RbCsH2Cl4 (I422, no. 97) | PBEsol+D3 | me* 0.42 m₀
Mg2GeSe4 (I-42m, no. 121) | r²SCAN | me* 0.74 m₀
CuNCO (Cmcm, no. 63) | LDA | me* 0.52 m₀
stannite-type ZnAg2GeS4 | r²SCAN | me* 0.18 m₀
YScIn2N4 (R-3m) | GGA-PBEsol (remark: doubtful) | me* 0.60 m₀
In2BiGaS6 (Cm, no. 8) | HSE06+D3(BJ) | me* 0.59 m₀
Rb2Li3I5 (C2/m) | LDA | me* 0.29 m₀
barium disulfide (I4/mmm, no. 139) | r²SCAN+D3(BJ) | me* 0.48 m₀
titanium orthosilicate (P2/c, no. 13) | r²SCAN (remark: doubtful) | me* 1.72 m₀
Ca3BSbO3 (P63/mmc) | LDA | me* 0.70 m₀
Sn3TiC4 (P3m1, no. 156) | LDA (remark: doubtful) | me* 0.68 m₀
MgHg2Zn2O5 (R3m) | HLE17 | me* 0.16 m₀
Cd3NCl2I (Pm, no. 6) | vdW-DF3-opt2 | me* 0.16 m₀
Ba2BN2I (R-3m, no. 166) | LDA | me* 0.36 m₀
BaAs2P (C2/m, no. 12) | HLE17 | me* 0.50 m₀
AlIn3Sc3N7 (R3m, no. 160) | MGGAC | me* 0.56 m₀